Computed values

an extra Ni atom in organosilicate glass (SiCOH) with one methyl group to three Si, mean over cells' lowest sites by DD-PBE0 on r2SCAN geometries (remark: not checked against measurements; the glass is a bond-switching model) → (+2/+1) charge transition level above the VBM 4.02 eV, (+1/-1) charge transition level above the VBM 7.15 eV
baddeleyite (ZrO2), interstitial C atom (C_i), total magnetic moment 1 μB for q = +3 and 0 μB for q = +2, metastable configuration at q = +3 by DD-r2SCAN (remark: one charge is never the lowest (negative U)) → (+3/+2) charge transition level above the VBM 1.39 eV, (+3/+2) charge transition level below the CBM 4.62 eV